Simulation summary

B4AsP3 [#156] by r²SCAN → G 164 GPa, E-modulus 367 GPa
Ba2CoF6 [#139] by r²SCAN → average volume per atom 15 Å³/atom